Calculations on Pm-3m MgPd(110) on R-3m Ba2PCl(10-14) with r²SCAN+rVV10 with HSE06 band edges (remark: this method failed a lab check: a barrier's change between two metals on one substrate) yield an n-SBH of 0.56 eV and a p-SBH of 1.25 eV.
Calculations on CuAlS2(110) grown on Sb2S3(101) with r²SCAN+rVV10 with HSE06 band edges yield a band offset VBM(CuAlS2) − VBM(Sb2S3) of 0.29 eV and a band offset CBM(CuAlS2) − CBM(Sb2S3) of 1.64 eV.
Calculations on Cu on ZnSe(001) with DFT-r2SCAN yield a specific interface energy γi of 1.17 J m-2.
Calculations on the Al3Sc(111)/HfSiO4(101) (zircon type) interface with r²SCAN+rVV10 yield an interfacial separation of 2.12 Å.
With HSE06 with spin–orbit coupling, we obtain for In0.125Ga0.875N/Al0.125Ga0.875N on GaN(10−10) (remark: this method failed a lab check: barrier for holes) a band offset VBM(In0.125Ga0.875N) − VBM(Al0.125Ga0.875N) of 0.228 eV.
Calculations on Fm-3m TiN(100) on Fm-3m CrN(100) with r²SCAN+rVV10 with HSE06 band edges (remark: this method failed a lab check: a barrier's change between two metals on one substrate) yield an n-SBH of 0.17 eV and a p-SBH of 1.45 eV.
Calculations on a GeS/SnSb2Te4 heterobilayer with r²SCAN+rVV10 yield an E_bind of 17.71 meV/Å^2, an interlayer spacing of 3.359 Å and an interfacial dipole step ΔV of 0.043 eV.
With DFT-r2SCAN, we obtain for 6H-SiC(0001) contacted by IrSi a specific interface energy γi of 1.55 J m-2.
Calculations on the interface of In0.4375Al0.5625P0.1875Sb0.8125 with InAs0.5625P0.125Sb0.3125, strained to InAs (001) with HSE06 with spin–orbit coupling yield a band offset CBM(InAs0.5625P0.125Sb0.3125) − CBM(In0.4375Al0.5625P0.1875Sb0.8125) of -1.171 eV, a band offset VBM(In0.4375Al0.5625P0.1875Sb0.8125) − VBM(InAs0.5625P0.125Sb0.3125) of 0.029 eV and a calculated Eg(In0.4375Al0.5625P0.1875Sb0.8125) of 1.213 eV.
With r²SCAN+rVV10 with HSE06 band edges, we obtain for XeF2(101) grown on SrO(100) a band offset VBM(XeF2) − VBM(SrO) of -2.28 eV and a band offset CBM(XeF2) − CBM(SrO) of -3.17 eV.
With r²SCAN with HSE06 band edges, we obtain for F-terminated diamond(111) contacted by Ni2B (remark: this method failed its lab check) an n-SBH of 1.03 eV and a p-SBH of 4.27 eV.
Calculations on the interface of Zn0.9375Cd0.0625S0.5625Te0.4375 with ZnxCd1−xS (x = 0.5625), strained to GaAs (001) with HSE06 with spin–orbit coupling yield a band offset CBM(Zn0.5625Cd0.4375S) − CBM(Zn0.9375Cd0.0625S0.5625Te0.4375) of -0.549 eV, a band offset VBM(Zn0.9375Cd0.0625S0.5625Te0.4375) − VBM(Zn0.5625Cd0.4375S) of 1.069 eV, a calculated Eg(Zn0.9375Cd0.0625S0.5625Te0.4375) of 2.077 eV and a calculated Eg(Zn0.5625Cd0.4375S) of 2.596 eV.
Calculations on trigonal La2O3(0001) on MgSiAs2(110) with r²SCAN+rVV10 yield a work of separation W_sep of 0.90 J m-2, a shortest film–substrate distance of 1.65 Å and an interface dipole barrier of -0.78 eV.
With r²SCAN with HSE06 band edges, we obtain for a film of NbY on a-Al2O3 (remark: a learned potential made the glass; doubtful) a p-SBH of 5.025 eV.
With r²SCAN+rVV10, we obtain for YCu5(0001) on FeGa3(111) (remark: this method failed a lab check: work of separation) a work of separation W_sep of 2.96 J m-2.
With r²SCAN+rVV10 with HSE06 band edges, we obtain for a PbFI/WS2 heterobilayer (remark: this method failed a lab check: barrier for holes) a band offset VBM(WS2) − VBM(PbFI) of 1.110 eV.